We ran transition-state theory on ωB97M-V//r2SCAN+rVV10 on (cyclopentadienyl)tris(dimethylamido)hafnium adsorbed on a full inhibitor layer of butanoic acid (bound by nPrCOOH + OH* → C4H7O2* + H2O; 3.4 per nm²), less one molecule per cell, on amorphous SiO2 with 4.1 OH/nm² (1.45 nm² cell, gas at 10 Pa) (remark: not checked against measurements; one patch of a glass that a learned potential made; the slab has a lower form; with estimated vibrations) and found that its log₁₀ of the equilibrium fractional surface coverage of the undissociated molecule at 250 °C, reactions excluded is -3.5.
When acetone adsorbed on bare Mo(110) (1.12 nm² cell, gas at 10 Pa) is calculated with transition-state theory on r2SCAN+rVV10 (remark: the adsorbed molecule has a nearly broken bond), the log₁₀ of the equilibrium fractional surface coverage of the undissociated molecule at 250 °C, reactions excluded is 0.0.
When HfCl4 adsorbed on a full inhibitor layer of bis(dimethylamino)dimethylsilane (bound by SiMe2(NMe2)2 + H* → SiC4H12N* + C2H7N; 1.8 per nm²), less one molecule per cell, on amorphous Al2O3 with 7.2 OH per nm² (1.11 nm² cell, gas at 10 Pa) is calculated with transition-state theory on ωB97M-V//r2SCAN+rVV10 (remark: not checked against measurements; one patch of a glass that a learned potential made; the slab has a lower form; with estimated vibrations), the log₁₀ of the equilibrium fractional surface coverage of the undissociated molecule at 250 °C, reactions excluded is 0.0.
We ran transition-state theory on ωB97M-V//r2SCAN+rVV10 on pyridine adsorbed on a-Si3N4 with 4.3 NH2/nm² and 4.3 NH/nm² (1.16 nm² cell, gas at 10 Pa) (remark: not checked against measurements; one patch of a glass that a learned potential made; the slab has a lower form) and found that its log₁₀ of the equilibrium fractional surface coverage of the undissociated molecule at 250 °C, reactions excluded is -6.8.